## Ba₂YInTe₅ (Cmc2₁)
r²SCAN+rVV10 results
tellurium 5s occupation number per atom: 1.8
occupied Te 5s band center relative to the valence band maximum: -10.19 eV
tellurium 5p occupation number per atom: 4.9
occupied Te 5p band center relative to the valence band maximum: -1.71 eV

## LaBi₂O₄I (P4/mmm)
r²SCAN results
elastic constant C11: 152 GPa
elastic constant C12: 70.2 GPa
elastic constant C13: 31.6 GPa
elastic constant C33: 76.8 GPa
elastic constant C44: 22.2 GPa
elastic constant C66: 66.8 GPa

## CaRu₂GaC (Cmcm)
r²SCAN results
zz component of the Ca electric-field-gradient tensor in its principal axis system: 0.72 ×10²¹ V/m²
calcium electric field gradient (EFG) asymmetry parameter: 0.15
size of the Ca NMR quadrupolar coupling CQ: 0.708 MHz
frequency of the uppermost Ca NQR line: 0.151 MHz
zz component of the Ru electric-field-gradient tensor in its principal axis system: 4.23 ×10²¹ V/m²
ruthenium electric field gradient (EFG) asymmetry parameter: 0.60

## Ra₂NbVO₆ (I4/mmm)
r²SCAN+U results
zz component of the Ra electric-field-gradient tensor in its principal axis system: 1.96 ×10²¹ V/m²
radium electric field gradient (EFG) asymmetry parameter: 0.00
zz component of the Nb electric-field-gradient tensor in its principal axis system: -4.35 ×10²¹ V/m²
niobium electric field gradient (EFG) asymmetry parameter: 0.00
size of the Nb NMR quadrupolar coupling CQ: 33.7 MHz
frequency of the uppermost Nb NQR line: 5.61 MHz

## Pd₆Zn₅Si (Immm)
r²SCAN results
4d-projected local density of states at the Fermi level per eV per palladium atom: 0.26
3d-projected local density of states at the Fermi level per eV per zinc atom: 0.007
3p-projected local density of states at the Fermi level per eV per silicon atom: 0.63

## BaRu₂Ga₂C (P4/mmm)
r²SCAN results
average volume per atom: 17.4 Å^3/atom

## RbNaReBr₆ (P3̄1c)
r²SCAN+rVV10 results
mean net atomic charge of Rb from Bader analysis: 0.86 e
mean net atomic charge of Na from Bader analysis: 0.87 e
mean net atomic charge of Re from Bader analysis: 1.52 e
mean net atomic charge of Br from Bader analysis: -0.54 e

## Na₅I₄Br (I4/mmm)
r²SCAN+rVV10 results
nearest-neighbour Na–Br distance: 2.97 Å
nearest-neighbour Na–I distance: 3.09 Å